When Fe5Pd6Au [Immm] is calculated with r²SCAN, the saturation magnetisation μ_0M_s is 1.24 T and the spin polarization at the Fermi level is -54 %.
We ran r²SCAN on Np2Ba2O7 [Imma] and found that its saturation magnetisation μ_0M_s is 0.25 T.
When YScGe [P-62m] is calculated with r²SCAN, the saturation magnetisation μ_0M_s is 0.33 T and the spin polarization at the Fermi level is 82 %.
When NaLaEuH6 [P3] is calculated with r²SCAN, the saturation magnetisation μ_0M_s is 0.68 T.
When NiHgCuF6 [P42nm] is calculated with r2SCAN+U, the saturation magnetisation μ_0M_s is 0.10 T.
We ran r²SCAN on IrCdF6 [R-3] and found that its saturation magnetisation μ_0M_s is 0.10 T.
We ran r²SCAN on Ra2CdP3O11 [Imm2] and found that its saturation magnetisation μ_0M_s is 0.046 T.
When CrEuTeO6 [P-31c] is calculated with r²SCAN, the saturation magnetisation μ_0M_s is 0.91 T.
We ran r²SCAN on ZnMgYCa [P4mm] and found that its saturation magnetisation μ_0M_s is 0.045 T and its spin polarization at the Fermi level is 0.0 %.
When Sc4Sb2N [I4/mmm] is calculated with r²SCAN, the saturation magnetisation μ_0M_s is 0.10 T and the spin polarization at the Fermi level is -35 %.
When Mg2NiO3 [P-3m1] is calculated with r2SCAN+U, the saturation magnetisation μ_0M_s is 0.42 T.
We ran r2SCAN+rVV10 on K5ZnO2Te [P4/mmm] and found that its saturation magnetisation μ_0M_s is 0.037 T and its spin polarization at the Fermi level is -6 %.
When MnNiZn2 [I4/mmm] is calculated with r²SCAN, the saturation magnetisation μ_0M_s is 0.91 T and the spin polarization at the Fermi level is -17 %.
When LiUCl6 [C2] is calculated with r2SCAN+rVV10, the saturation magnetisation μ_0M_s is 0.056 T.
When Zr2PdCuF11 [C2/m] is calculated with r²SCAN, the saturation magnetisation μ_0M_s is 0.11 T and the spin polarization at the Fermi level is -100 %.
When CrCs2BrCl5 [Fmm2] is calculated with r2SCAN+U+rVV10, the saturation magnetisation μ_0M_s is 0.089 T and the spin polarization at the Fermi level is 93 %.